Simulation summary

## hcp Ru asymmetric 22° GB (10 -9 -1 7)/(5 -11 6 7) with interstitial O, ML-potential energy ranking 100 of 136 (1 = lowest energy), solute loading 0.84 atoms per nm²
PBEsol + Landauer transport results
remark: the same calculation in r2SCAN missed its lab check on pure metals' clean boundaries
segregation-induced change in GB specific resistance: 0.039 fΩ m²
RA product: 0.706 fΩ m²
mean electron reflectance with the (10 -9 -1 7) grain as the incident side: 52.2 %
mean electron reflectance with the (5 -11 6 7) grain as the incident side: 53.3 %
G/A (Landauer): 0.7469 ×10¹⁵ S/m²

## P-containing Σ = 17 (530)[001] symmetrical tilt boundary in BCC Mo, interstitial site, solute coverage 3.46 atoms/nm²
r2SCAN + Landauer transport results
remark: this method missed its lab check on pure metals' clean boundaries; the solute changed the boundary's structure; may not be converged
segregation-induced change in GB specific resistance: 0.085 fΩ m²
RA product: 0.946 fΩ m²
average reflection probability R: 53.1 %
G/A (Landauer): 0.5619 ×10¹⁵ S/m²

## P at the Σ9 (221)[1-10] symmetric tilt boundary in face-centred cubic Ir, interstitial site, solute coverage 1.13 atoms/nm²
r2SCAN + Landauer transport results
remark: this method missed its lab check on pure metals' clean boundaries; may not be converged
segregation-induced change in GB specific resistance: 0.029 fΩ m²
RA product: 0.664 fΩ m²
average reflection probability R: 56.5 %
G/A (Landauer): 0.8516 ×10¹⁵ S/m²

## H at the Σ9 (221)[1-10] symmetric tilt boundary in face-centred cubic Cu, interstitial site, solute coverage 1.3 atoms/nm²
PBEsol + Landauer transport results
remark: the same calculation in r2SCAN missed its lab check on pure metals' clean boundaries
segregation-induced change in GB specific resistance: 0.016 fΩ m²
RA product: 0.261 fΩ m²
average reflection probability R: 22.9 %
G/A (Landauer): 0.8783 ×10¹⁵ S/m²

## interstitial O at the asymmetric 35.4° grain boundary (1 -4 1)/(-11 -4 5) (Σ27) in fcc Rh, site ranked 132 of 146 from the most stable by a learned potential, 1.09 solute atoms per nm²
LAK + Landauer transport results
remark: the same calculation in r2SCAN missed its lab check on pure metals' clean boundaries
segregation-induced change in GB specific resistance: 0.053 fΩ m²
RA product: 0.485 fΩ m²
mean electron reflectance with the (1 -4 1) grain as the incident side: 53.8 %
mean electron reflectance with the (-11 -4 5) grain as the incident side: 53.3 %
G/A (Landauer): 1.104 ×10¹⁵ S/m²

## C_i at the 52.2° Σ75 (3 -4 0)/(2 -11 10) asymmetric GB in RuAl (CsCl type), ML-potential energy ranking 113 of 125 (1 = lowest energy), solute loading 0.75 atoms per nm²
r2SCAN + Landauer transport results
remark: this method missed its lab check on pure metals' clean boundaries
segregation-induced change in GB specific resistance: 0.242 fΩ m²
RA product: 1.58 fΩ m²
mean electron reflectance with the (3 -4 0) grain as the incident side: 68.2 %
mean electron reflectance with the (2 -11 10) grain as the incident side: 68.3 %
G/A (Landauer): 0.4315 ×10¹⁵ S/m²

## Σ11 (113) symmetric tilt grain boundary about the [1-10] axis in fluorite CoSi2, with Ti substituting for Si, GB solute coverage = 2.13 atoms nm⁻²
PBEsol + Landauer transport results
remark: the same calculation in r2SCAN missed its lab check on pure metals' clean boundaries; may not be converged
segregation-induced change in GB specific resistance: 0.7 fΩ m²
RA product: 2.57 fΩ m²
average reflection probability R: 67.6 %
G/A (Landauer): 0.2626 ×10¹⁵ S/m²

## Si occupying the Al sublattice at the Σ9 (221)[1-10] symmetric tilt boundary of CsCl-structured NiAl, GB solute coverage = 1.35 atoms nm⁻²
PBEsol + Landauer transport results
remark: the same calculation in r2SCAN missed its lab check on pure metals' clean boundaries; a lower structure may exist; may not be converged
segregation-induced change in GB specific resistance: -0.050 fΩ m²
RA product: 1.01 fΩ m²
average reflection probability R: 51.9 %
G/A (Landauer): 0.5120 ×10¹⁵ S/m²

## B substituting for Si at the (101) twin boundary in MnP-type NiSi, 1.98 solute atoms per nm²
PBEsol + Landauer transport results
remark: the same calculation in r2SCAN missed its lab check on pure metals' clean boundaries; a lower structure may exist; may not be converged
segregation-induced change in GB specific resistance: 0.28 fΩ m²
RA product: 1.88 fΩ m²
average reflection probability R: 54.4 %
G/A (Landauer): 0.2885 ×10¹⁵ S/m²

## P substituting for Ti at the (113) twin boundary in C54 TiSi2, 2.79 solute atoms per nm², with a the shortest axis and c the longest
LAK + Landauer transport results
remark: the same calculation in r2SCAN missed its lab check on pure metals' clean boundaries; may not be converged
segregation-induced change in GB specific resistance: 0.72 fΩ m²
RA product: 2.38 fΩ m²
average reflection probability R: 59.0 %
G/A (Landauer): 0.2477 ×10¹⁵ S/m²